Relaxed structures from a DFT study of Zn on Hf's site near the interface of amorphous HfO2 on amorphous InGaZnO4

They can include metastable forms and reference structures, such as a clean host or a free molecule. Learned potentials proposed many of the starting structures, and made any amorphous part.

A periodic cell (Ga20Hf39In20O160Zn21), relaxed in r2SCAN:
260
Lattice="11 0 0 0 11 0 0 0 26.3517" pbc="T T T"
O 7.875 1.029 0.034
O 6.026 8.382 0.091
In 1.79 9.347 0.147
O 4.361 5.692 0.544
O 5.348 0.053 0.592
Ga 0.953 4.287 0.687
In 9.504 2.185 0.847
O 10.431 5.591 0.882
O 3.435 8.22 0.884
Zn 5.238 2.009 0.996
O 0.3 7.963 1.02
Zn 7.052 7.612 1.64
O 7.629 9.742 1.552
O 7.221 5.48 1.7
In 9.723 9.61 1.81
O 0.78 10.274 1.823
In 1.915 1.027 1.917
O 1.886 5.359 1.947
In 4.837 9.575 1.915
Zn 7.241 0.579 2.042
O 0.84 2.86 2.01
O 3.703 2.132 2.228
Ga 9.036 5.511 2.232
O 6.66 2.45 2.331
O 8.883 7.475 2.283
In 3.624 6.621 2.428
Ga 0.641 6.74 2.374
O 9.263 0.854 2.606
O 9.254 3.653 2.623
Zn 6.183 4.24 2.812
O 5.43 7.755 2.836
Zn 2.946 3.749 2.894
O 3.196 10.431 2.914
O 1.887 7.775 3.231
O 4.52 4.843 3.478
O 5.865 10.887 3.451
O 10.478 5.917 3.617
Ga 1.556 9.593 3.575
Zn 4.234 0.939 3.758
Zn 8.123 2.475 3.809
In 0.128 3.85 3.786
O 10.376 9.336 3.906
O 1.222 0.651 4.095
In 9.203 7.62 4.499
In 10.196 0.421 4.578
O 2.017 4.04 4.595
O 7.72 6.021 4.557
In 5.877 7.234 4.807
O 3.733 6.834 4.902
Ga 6.882 10.407 4.868
O 7.382 8.693 5.008
O 6.799 3.275 5.058
O 8.19 0.723 5.237
O 10.22 2.665 5.205
O 3.745 1.755 5.428
O 2.054 9.445 5.444
In 3.692 4.804 5.553
Ga 7.296 4.823 5.889
In 2.019 0.637 6.086
Zn 5.447 2.181 6.074
Ga 3.013 8.015 6.078
O 5.668 5.625 6.325
O 5.999 0.104 6.352
O 9.961 7.533 6.471
O 10.96 10.77 6.494
O 4.775 8.48 6.69
Zn 0.422 8.824 6.762
Ga 10.649 3.078 6.948
Ga 7.75 1.014 7.093
O 0.093 4.786 7.449
O 8.352 4.921 7.406
O 1.866 7.438 7.38
Ga 4.88 10.152 7.469
O 1.008 1.942 7.619
O 3.313 4.513 7.58
Ga 9.784 6.12 7.586
O 6.466 2.271 7.723
Zn 5.544 6.973 7.741
O 3.145 10.735 7.705
O 9.201 2.197 7.773
Zn 1.769 5.626 8.077
O 8.455 10.626 8.086
In 10.406 0.411 8.438
O 7.186 7.294 8.695
O 0.598 9.546 8.831
In 7.806 3.489 8.928
O 5.73 10.418 9.059
Zn 2.025 2.288 9.177
Ga 4.206 4.542 9.273
O 4.509 6.451 9.274
O 10.249 6.7 9.336
In 7.555 9.214 9.265
Ga 2.377 10.012 9.25
Zn 5.503 1.407 9.445
O 3.933 2.689 9.568
O 6.098 4.491 10.025
O 3.632 8.909 9.998
O 2.394 5.407 10.118
Ga 10.891 8.357 10.074
O 2.156 0.477 10.292
O 7.179 1.976 10.284
O 10.102 0.944 10.408
Ga 3.141 7.152 10.546
O 9.016 3.988 10.599
In 6.326 6.611 10.561
O 9.267 9.056 10.609
Ga 9.626 5.713 10.784
O 1.342 2.767 10.962
O 1.38 7.913 11.083
O 6.481 8.788 11.104
Ga 4.909 9.861 11.091
O 5.061 0.687 11.317
In 8.32 0.667 11.358
Zn 0.649 0.625 11.567
In 3.387 1.849 11.587
Ga 1.694 4.427 11.647
O 8.175 6.449 11.628
Zn 6.759 3.354 11.704
O 10.99 5.234 11.919
O 4.536 6.761 11.892
O 3.479 3.928 12.165
In 9.856 3.252 12.459
In 8.559 8.457 12.551
O 0.272 9.966 12.57
O 4.2 9.43 12.767
O 7.92 2.182 12.893
Ga 4.458 5.237 12.89
Ga 1.035 8.338 12.965
O 8.08 10.519 13.026
O 10.759 1.568 13.199
O 6.183 4.541 13.155
O 2.627 1.028 13.338
O 10.37 7.498 13.377
O 1.993 6.699 13.454
Zn 5.486 8.251 13.455
O 1.147 3.927 13.605
Zn 7.749 5.811 13.728
O 7.189 7.638 13.846
Zn 10.235 10.733 13.941
O 9.364 4.618 14
Hf 0.202 5.738 14.146
Zn 3.263 10.325 14.15
Hf 1.406 2.13 14.473
Hf 7.406 0.988 14.62
O 4.244 5.525 14.721
O 1.823 8.865 14.741
O 5.632 2.267 15.053
Hf 2.97 7.138 15.261
O 4.683 8.237 15.298
Hf 5.659 4.244 15.39
O 8.947 10.898 15.395
O 0.642 0.331 15.524
O 8.4 2.371 15.731
O 7.32 5.227 15.708
O 6.073 10.848 15.718
O 1.627 5.672 15.846
O 2.854 2.627 15.859
O 0.059 2.808 15.933
O 10.18 6.024 15.933
O 3.333 10.749 16.052
Hf 9.178 4.276 16.211
Hf 4.498 1.278 16.509
Hf 9.976 1.17 16.585
Hf 5.828 9.047 16.745
Hf 1.259 9.74 16.696
O 7.495 8.04 16.912
O 2.384 7.87 17.127
O 10.784 8.262 17.143
O 5.342 4.255 17.32
Hf 1.744 3.363 17.495
Hf 0.585 6.412 17.482
O 10.866 4.344 17.663
O 10.438 10.606 17.83
O 5.06 7.409 17.867
O 5.812 1.474 18.045
O 8.291 4.619 17.977
Hf 6.743 6.112 18.117
Hf 9.006 8.753 18.131
O 9.308 1.995 18.316
O 3.448 2.276 18.282
O 2.217 10.252 18.33
O 5.08 9.921 18.499
O 1.005 1.97 18.645
O 2.083 5.156 18.574
O 7.921 10.404 18.55
Hf 3.493 8.512 18.915
Hf 5.188 3.238 19.139
O 8.087 7.172 19.187
Hf 9.817 3.802 19.33
O 10.562 6.106 19.351
Hf 9.614 0.43 19.643
Hf 6.262 0.277 19.735
Hf 2.542 0.835 19.671
O 5.829 5.276 19.676
O 1.636 7.769 19.665
O 9.916 8.882 19.971
O 6.807 2.507 20.14
O 4.532 1.28 20.441
Hf 1.365 5.771 20.429
O 0.47 0.145 20.584
O 8.623 4.786 20.574
O 4.256 7.537 20.556
O 3.064 9.946 20.568
O 4.058 3.885 20.744
O 0.436 4.008 20.724
O 9.644 2.205 20.787
O 8.033 0.154 20.91
Hf 9.231 6.711 20.945
Hf 0.721 9.095 21.02
O 2.258 1.933 21.384
O 5.859 9.997 21.51
Hf 4.675 5.709 21.561
Hf 7.524 3.51 21.732
O 0.15 7.028 21.77
O 7.808 7.817 21.842
Hf 0.362 2.198 21.872
O 2.561 5.98 22.017
Hf 4.204 8.977 22.06
Hf 4.096 2.479 22.301
O 6.493 5.167 22.287
Hf 7.851 9.777 22.416
O 2.073 8.68 22.47
O 9.981 9.542 22.532
O 6.104 2.394 22.821
O 8.938 5.679 22.901
O 5.037 7.314 23.028
O 4.145 4.291 23.219
O 8.643 2.909 23.29
O 0.547 0.762 23.418
O 0.389 3.355 23.5
Hf 1.606 7.037 23.548
Hf 7.203 6.714 23.574
O 8.446 0.093 23.997
O 3.215 1.87 24.029
O 7.215 8.738 24.111
O 3.974 9.706 24.064
Hf 9.729 4.384 24.339
Hf 10.321 10.39 24.37
O 6.042 0.321 24.555
Hf 7.204 1.982 24.603
O 0.1 6.023 24.575
O 2.936 6.165 24.781
O 0.507 8.618 24.812
O 3.151 8.717 24.755
O 5.849 5.802 24.925
Hf 1.254 1.934 24.982
Zn 4.175 0.439 25.149
Hf 4.038 4.354 25.214
O 8.443 6.328 25.302
Hf 4.514 7.296 25.592
O 5.568 3.02 25.702
O 8.299 3.569 25.673
Hf 10.142 7.28 25.847
Hf 7.164 10.047 25.776
O 10.789 0.75 25.896
O 10.818 3.302 25.912
O 9.249 9.241 25.907
O 2.355 3.541 25.988
O 2.405 0.438 26.17
Zn 7.031 4.935 26.218

A periodic cell (Ga20Hf39In20O160Zn21, charge +1, net moment 1 μB), relaxed in r2SCAN:
260
Lattice="11 0 0 0 11 0 0 0 26.3517" pbc="T T T"
O 7.868 1.022 0.021
O 6.017 8.393 0.083
In 1.772 9.395 0.2
O 4.35 5.673 0.489
O 5.349 0.1 0.614
Ga 0.916 4.317 0.705
O 3.416 8.21 0.791
In 9.472 2.188 0.874
O 10.412 5.607 0.893
Zn 5.259 2.067 1.073
O 0.26 7.992 1.067
O 7.641 9.741 1.528
O 7.209 5.489 1.724
Zn 7.043 7.626 1.654
In 9.723 9.607 1.836
O 0.766 10.312 1.839
In 1.905 1.066 1.95
O 1.877 5.389 1.95
In 4.811 9.579 1.875
Zn 7.229 0.57 2.05
O 0.843 2.896 2.025
O 3.704 2.157 2.26
O 6.715 2.47 2.327
Ga 9.026 5.531 2.265
O 8.863 7.487 2.312
In 3.627 6.619 2.38
Ga 0.647 6.77 2.412
O 9.255 0.853 2.615
O 9.257 3.671 2.639
O 5.402 7.771 2.811
Zn 2.938 3.773 2.912
Zn 6.215 4.241 2.902
O 3.188 10.442 2.888
O 1.924 7.814 3.199
O 5.859 10.882 3.439
O 4.518 4.872 3.469
O 10.481 5.94 3.636
Ga 1.56 9.615 3.592
Zn 4.228 0.926 3.769
Zn 8.149 2.47 3.841
In 0.123 3.87 3.809
O 10.381 9.338 3.92
O 1.222 0.661 4.106
O 7.707 6.026 4.548
In 9.187 7.634 4.523
In 10.194 0.421 4.596
O 2.012 4.058 4.607
In 5.853 7.244 4.795
O 3.72 6.851 4.905
Ga 6.867 10.416 4.87
O 6.772 3.306 5.026
O 7.361 8.698 4.995
O 8.181 0.732 5.236
O 10.204 2.67 5.209
O 3.739 1.751 5.428
O 2.058 9.459 5.449
In 3.684 4.831 5.56
Ga 7.285 4.837 5.892
In 2.016 0.646 6.104
Zn 5.434 2.195 6.075
Ga 3.01 8.028 6.09
O 5.659 5.64 6.321
O 5.991 0.113 6.353
O 9.947 7.544 6.486
O 10.957 10.773 6.502
O 4.774 8.489 6.694
Zn 0.416 8.828 6.779
Ga 10.637 3.083 6.956
Ga 7.74 1.014 7.099
O 0.085 4.793 7.444
O 8.348 4.92 7.401
O 1.858 7.444 7.384
Ga 4.876 10.159 7.475
O 0.998 1.948 7.623
O 3.308 4.517 7.582
Ga 9.774 6.123 7.593
O 6.463 2.285 7.71
Zn 5.539 6.982 7.744
O 3.142 10.738 7.714
O 9.193 2.196 7.777
Zn 1.762 5.628 8.08
O 8.451 10.624 8.082
In 10.398 0.415 8.447
O 7.188 7.288 8.692
O 0.592 9.55 8.836
In 7.798 3.492 8.928
O 5.732 10.421 9.061
Zn 2.018 2.287 9.183
Ga 4.2 4.54 9.274
O 4.508 6.45 9.275
O 10.246 6.699 9.34
In 7.554 9.209 9.261
Ga 2.373 10.008 9.258
Zn 5.495 1.408 9.446
O 3.927 2.685 9.566
O 6.092 4.486 10.03
O 3.634 8.907 9.997
O 2.395 5.403 10.119
Ga 10.886 8.357 10.076
O 2.151 0.474 10.297
O 7.174 1.972 10.275
O 10.091 0.948 10.418
Ga 3.142 7.149 10.546
O 9.012 3.986 10.594
In 6.325 6.606 10.557
O 9.262 9.057 10.61
Ga 9.624 5.71 10.785
O 1.331 2.761 10.967
O 1.379 7.911 11.078
O 6.481 8.783 11.103
Ga 4.91 9.857 11.09
O 5.064 0.683 11.323
In 8.302 0.653 11.351
Zn 0.643 0.615 11.567
In 3.386 1.84 11.587
Ga 1.695 4.421 11.643
O 8.171 6.442 11.631
Zn 6.753 3.344 11.702
O 10.988 5.223 11.918
O 4.54 6.754 11.895
O 3.478 3.918 12.162
In 9.854 3.233 12.439
In 8.551 8.447 12.547
O 0.271 9.957 12.569
O 4.2 9.418 12.763
O 7.912 2.169 12.889
Ga 4.46 5.225 12.884
Ga 1.033 8.328 12.958
O 8.078 10.51 13.027
O 10.751 1.556 13.205
O 6.185 4.528 13.162
O 2.626 1.017 13.337
O 1.994 6.689 13.44
O 10.367 7.487 13.368
Zn 5.486 8.235 13.443
O 1.148 3.916 13.603
Zn 7.752 5.803 13.723
O 7.189 7.63 13.854
Zn 10.218 10.717 13.931
O 9.36 4.598 13.993
Hf 0.198 5.725 14.126
Zn 3.259 10.313 14.139
Hf 1.398 2.117 14.46
Hf 7.401 0.973 14.612
O 4.242 5.506 14.717
O 1.822 8.85 14.74
O 5.628 2.249 15.051
Hf 2.973 7.122 15.243
O 4.686 8.222 15.296
Hf 5.661 4.229 15.378
O 8.937 10.877 15.395
O 0.636 0.312 15.521
O 8.399 2.353 15.728
O 7.319 5.217 15.716
O 6.068 10.832 15.719
O 1.623 5.662 15.823
O 2.85 2.6 15.859
O 0.061 2.783 15.939
O 10.173 6.005 15.921
O 3.325 10.728 16.047
Hf 9.175 4.253 16.198
Hf 4.495 1.254 16.5
Hf 9.972 1.144 16.577
Hf 5.841 9.027 16.732
Hf 1.269 9.731 16.683
O 7.506 8.017 16.918
O 2.386 7.848 17.121
O 10.79 8.247 17.131
O 5.352 4.241 17.316
Hf 0.573 6.39 17.441
Hf 1.74 3.33 17.483
O 10.864 4.323 17.659
O 10.449 10.587 17.83
O 5.062 7.385 17.854
O 5.815 1.454 18.043
O 8.296 4.594 17.977
Hf 6.754 6.09 18.097
Hf 9.023 8.734 18.133
O 9.309 1.964 18.318
O 3.451 2.257 18.283
O 2.239 10.229 18.329
O 2.094 5.133 18.541
O 5.081 9.895 18.5
O 7.932 10.379 18.557
O 1.008 1.947 18.658
Hf 3.495 8.486 18.869
Hf 5.199 3.217 19.118
O 8.1 7.153 19.186
Hf 9.814 3.765 19.317
O 10.576 6.104 19.333
Hf 9.637 0.402 19.645
Hf 6.277 0.261 19.725
Hf 2.538 0.82 19.671
O 5.842 5.255 19.67
O 1.672 7.755 19.687
O 9.959 8.877 19.978
O 6.809 2.487 20.143
O 4.529 1.244 20.449
Hf 1.374 5.734 20.369
O 4.296 7.515 20.534
O 0.491 0.124 20.597
O 8.637 4.763 20.573
O 3.011 9.908 20.598
O 4.072 3.869 20.733
O 0.439 3.988 20.71
O 9.656 2.18 20.788
O 8.051 0.137 20.912
Hf 9.239 6.691 20.92
Hf 0.772 9.08 21.035
O 2.264 1.921 21.396
Hf 4.687 5.678 21.542
O 5.884 9.963 21.485
Hf 7.521 3.501 21.727
O 0.158 7.005 21.754
O 7.831 7.802 21.84
Hf 0.365 2.196 21.88
O 2.562 5.934 21.966
Hf 4.237 8.932 21.977
Hf 4.092 2.481 22.29
O 6.501 5.176 22.281
Hf 7.884 9.761 22.409
O 2.122 8.631 22.564
O 10.01 9.518 22.558
O 6.095 2.388 22.825
O 8.946 5.663 22.9
O 5.019 7.356 23.082
O 4.155 4.315 23.195
O 8.634 2.891 23.286
O 0.563 0.771 23.436
O 0.364 3.366 23.505
Hf 1.534 6.932 23.46
Hf 7.237 6.708 23.572
O 3.832 9.993 23.921
O 8.446 0.086 23.997
O 3.217 1.989 24.072
O 7.22 8.73 24.103
Hf 9.7 4.373 24.349
Hf 10.341 10.387 24.384
O 6.011 0.278 24.552
Hf 7.205 1.959 24.592
O 0.078 6.003 24.592
O 2.944 6.281 24.712
O 5.874 5.775 24.913
O 0.608 8.627 24.854
O 3.514 9.158 24.905
Hf 1.224 1.964 25.006
Hf 4.025 4.317 25.188
Zn 4.22 0.686 25.274
O 8.454 6.333 25.305
Hf 4.554 7.258 25.531
O 5.497 2.954 25.687
O 8.239 3.562 25.655
Hf 7.185 10.035 25.773
O 10.775 0.751 25.902
O 10.773 3.304 25.936
Hf 10.162 7.28 25.867
O 9.267 9.224 25.878
O 2.298 3.624 25.963
O 2.398 0.525 26.199
Zn 7.048 4.967 26.248

A periodic cell (Ga20Hf39In20O160Zn21, charge +1, net moment 1 μB), relaxed in r2SCAN:
260
Lattice="11 0 0 0 11 0 0 0 26.3517" pbc="T T T"
O 7.963 1.063 0.088
In 1.74 9.387 0.141
O 6.06 8.442 0.193
O 4.394 5.791 0.482
O 5.551 0.175 0.673
Ga 0.924 4.324 0.676
O 3.443 8.341 0.653
In 9.611 2.173 0.929
O 10.419 5.613 0.885
Zn 5.195 2.125 0.96
O 0.234 7.997 1.082
Zn 6.976 7.48 1.647
O 7.708 9.825 1.6
O 7.203 5.432 1.734
In 4.829 9.575 1.806
In 1.931 1.058 1.887
In 9.779 9.574 1.854
O 0.8 10.303 1.853
Zn 7.241 0.638 2.003
O 0.765 2.838 1.962
O 1.87 5.357 1.959
O 3.696 2.179 2.204
Ga 9.035 5.525 2.232
O 6.679 2.443 2.324
In 3.659 6.628 2.254
O 8.802 7.487 2.272
Ga 0.676 6.775 2.413
O 9.261 3.68 2.646
O 9.245 0.875 2.666
O 5.377 7.789 2.822
O 3.256 10.479 2.848
Zn 2.984 3.8 2.9
Zn 6.251 4.21 2.986
O 2.002 7.827 3.11
O 5.915 10.914 3.382
O 4.542 4.881 3.477
O 10.479 5.965 3.612
Ga 1.654 9.626 3.563
Zn 4.279 0.968 3.72
In 0.135 3.868 3.781
Zn 8.22 2.45 3.878
O 10.363 9.304 3.921
O 1.252 0.64 4.089
O 7.686 6.023 4.537
In 9.157 7.623 4.522
In 10.228 0.381 4.608
O 2.016 4.023 4.575
In 5.811 7.231 4.799
Ga 6.885 10.412 4.841
O 3.69 6.826 4.934
O 6.793 3.312 4.982
O 7.334 8.686 4.976
O 8.205 0.708 5.241
O 10.21 2.66 5.184
O 3.765 1.77 5.384
O 2.103 9.451 5.414
In 3.671 4.815 5.564
Ga 7.289 4.837 5.892
In 2.05 0.638 6.086
Zn 5.455 2.183 6.064
Ga 3.014 8.019 6.113
O 5.985 0.106 6.309
O 5.66 5.617 6.324
O 9.94 7.529 6.476
O 10.993 10.747 6.5
O 4.787 8.469 6.693
Zn 0.41 8.808 6.79
Ga 10.649 3.072 6.939
Ga 7.76 0.99 7.099
O 0.095 4.785 7.418
O 8.361 4.899 7.389
O 1.845 7.447 7.393
Ga 4.898 10.146 7.456
O 1.019 1.941 7.592
O 3.296 4.507 7.581
Ga 9.78 6.112 7.591
O 6.49 2.272 7.684
Zn 5.562 6.965 7.747
O 3.159 10.72 7.695
O 9.214 2.178 7.766
Zn 1.758 5.625 8.1
O 8.478 10.595 8.06
In 10.418 0.402 8.446
O 7.209 7.272 8.69
O 0.604 9.539 8.835
In 7.812 3.477 8.929
O 5.766 10.423 9.026
Zn 2.028 2.284 9.163
Ga 2.389 10.001 9.249
Ga 4.208 4.532 9.271
O 4.517 6.44 9.269
O 10.269 6.685 9.332
In 7.571 9.196 9.26
Zn 5.505 1.392 9.441
O 3.943 2.672 9.545
O 6.106 4.475 10.013
O 3.651 8.904 9.992
O 2.4 5.399 10.108
Ga 10.904 8.345 10.082
O 2.15 0.471 10.275
O 7.182 1.956 10.268
O 10.1 0.932 10.41
Ga 3.156 7.143 10.547
O 9.033 3.973 10.582
In 6.336 6.595 10.562
O 9.277 9.04 10.607
Ga 9.637 5.699 10.78
O 1.348 2.758 10.944
O 1.4 7.906 11.079
O 6.489 8.777 11.087
Ga 4.918 9.838 11.106
O 5.058 0.666 11.3
In 8.318 0.648 11.363
Zn 0.652 0.599 11.564
In 3.386 1.835 11.573
Ga 1.704 4.413 11.639
O 8.186 6.434 11.621
Zn 6.755 3.332 11.702
O 0.001 5.218 11.91
O 4.545 6.747 11.886
O 3.495 3.917 12.134
In 9.864 3.228 12.444
In 8.579 8.441 12.556
O 0.275 9.943 12.567
O 4.224 9.412 12.781
O 7.924 2.164 12.885
Ga 4.463 5.222 12.886
Ga 1.05 8.318 12.967
O 8.083 10.5 13.03
O 6.187 4.524 13.145
O 10.767 1.546 13.19
O 2.632 0.999 13.318
O 2.006 6.679 13.448
O 10.384 7.476 13.366
Zn 5.506 8.237 13.476
O 1.167 3.904 13.585
Zn 7.758 5.785 13.71
O 7.207 7.616 13.84
O 9.38 4.594 13.986
Zn 10.254 10.713 13.95
Hf 0.215 5.713 14.13
Zn 3.27 10.31 14.152
Hf 1.417 2.108 14.456
Hf 7.421 0.969 14.627
O 4.25 5.504 14.716
O 1.841 8.845 14.738
O 5.65 2.254 15.059
Hf 2.979 7.116 15.264
O 4.699 8.203 15.312
Hf 5.667 4.231 15.395
O 8.965 10.884 15.4
O 0.658 0.307 15.524
O 8.425 2.354 15.729
O 7.336 5.202 15.679
O 6.087 10.828 15.719
O 2.871 2.609 15.83
O 1.636 5.638 15.836
O 0.085 2.791 15.924
O 10.19 6.01 15.915
O 3.347 10.723 16.056
Hf 9.177 4.266 16.196
Hf 4.507 1.263 16.505
Hf 9.999 1.155 16.59
Hf 1.283 9.715 16.697
Hf 5.825 9.037 16.756
O 7.499 8.04 16.921
O 2.39 7.838 17.129
O 10.789 8.248 17.137
O 5.371 4.277 17.332
Hf 1.743 3.341 17.458
Hf 0.587 6.398 17.452
O 10.861 4.325 17.657
O 10.436 10.587 17.84
O 5.071 7.4 17.902
O 5.836 1.472 18.027
O 8.288 4.611 17.971
Hf 6.724 6.098 18.139
Hf 9.019 8.746 18.13
O 3.452 2.279 18.247
O 9.307 1.977 18.319
O 2.22 10.231 18.338
O 5.073 9.915 18.51
O 1.01 1.938 18.608
O 2.092 5.126 18.556
O 7.925 10.388 18.563
Hf 3.522 8.482 18.978
Hf 5.184 3.216 19.143
O 8.093 7.171 19.195
Hf 9.79 3.79 19.31
O 10.564 6.095 19.334
Hf 9.61 0.415 19.65
Hf 6.264 0.252 19.713
Hf 2.53 0.828 19.65
O 5.816 5.284 19.701
O 1.638 7.736 19.654
O 9.947 8.88 19.987
O 6.796 2.486 20.173
O 4.522 1.268 20.34
Hf 1.367 5.73 20.376
O 0.453 0.148 20.602
O 8.611 4.776 20.578
O 4.221 7.565 20.639
O 2.942 9.893 20.598
O 0.415 3.995 20.704
O 9.624 2.204 20.792
O 4.114 3.829 20.782
O 8.038 0.142 20.927
Hf 9.236 6.707 20.91
Hf 0.798 9.093 20.974
O 2.242 1.952 21.35
O 5.884 9.932 21.455
Hf 4.669 5.696 21.578
Hf 7.533 3.481 21.743
O 0.148 7.023 21.748
Hf 0.356 2.206 21.855
O 7.83 7.812 21.859
O 2.531 5.914 22
Hf 4.13 9.118 22.243
Hf 4.103 2.343 22.305
O 6.503 5.147 22.304
Hf 7.823 9.761 22.402
O 2.027 8.684 22.579
O 9.916 9.554 22.602
O 4.201 0.223 22.709
O 6.145 2.36 22.917
O 8.957 5.666 22.894
O 5.066 7.334 23.037
O 4.145 4.266 23.249
O 8.662 2.879 23.314
O 0.49 0.785 23.438
Hf 1.516 6.957 23.442
O 0.371 3.375 23.495
Hf 7.222 6.7 23.549
O 8.302 0.09 24.067
O 3.094 1.942 24.07
O 7.108 8.758 24.14
Hf 9.698 4.397 24.333
O 3.913 9.238 24.412
Hf 10.29 10.409 24.374
O 0.094 6.018 24.603
Zn 3.879 0.198 24.733
Hf 7.221 2.075 24.669
O 2.962 6.389 24.724
O 5.873 0.383 24.927
O 5.862 5.889 24.903
O 0.549 8.665 24.851
Hf 1.199 1.998 24.972
Hf 4.022 4.49 25.211
O 8.449 6.375 25.297
Hf 4.577 7.533 25.3
O 8.227 3.639 25.637
O 5.564 3.149 25.726
Hf 7.248 10.027 25.811
O 10.785 0.763 25.932
O 10.764 3.336 25.913
Hf 10.143 7.274 25.861
O 9.249 9.24 25.913
O 2.315 3.652 25.951
O 2.402 0.426 26.139
Zn 6.899 4.937 26.249
